Simulation summary

Q: What does B2GP-PLYP-D3(BJ)//ωB97X-D3(BJ) give for the gas-phase dissociation MoO2(NH2)(iPr-amd) → MoO2(NH2) + iPr-amd (iPr-amd: N,N'-diisopropylacetamidinato) (remark: not checked against measurements)?
A: The bond dissociation energy at 0 K is 4.19 eV.

Q: What does B2GP-PLYP-D3(BJ)//ωB97X-D3(BJ) give for the reaction Fe(CO)₃(PF₃)(g) → Fe(CO)₂(PF₃)(g) + CO(g) (remark: not checked against measurements; the double hybrid and the other functionals disagree; a ground state's spin is unsure; spin-contaminated)?
A: The bond dissociation energy at 0 K is 2.65 eV.